First-principles data

rVV10 predicts that SrPb2O2Cl2 (space group C2/m) has a shear modulus (Hill average) of 12.61 GPa, a Young's modulus (Hill average) of 33.06 GPa and a Poisson's ratio (Hill average) of 0.311.
DFT (PBEsol) predicts that BiCsSTe (space group R3m) has a shear modulus (Hill average) of 17.32 GPa, a Young's modulus (Hill average) of 44.15 GPa, an elastic constant C11 of 56.09 GPa, an elastic constant C12 of 17.24 GPa and an elastic constant C13 of 22.43 GPa.
PET-OMat-S (machine-learned potential) gives hexagonal Pd2Ge (space group P-62m) a shear modulus (Hill average) of 35.24 GPa, a Young's modulus (Hill average) of 97.99 GPa, an elastic constant C11 of 201.8 GPa, an elastic constant C12 of 131.5 GPa, an elastic constant C13 of 141.7 GPa and an elastic constant C33 of 144.5 GPa.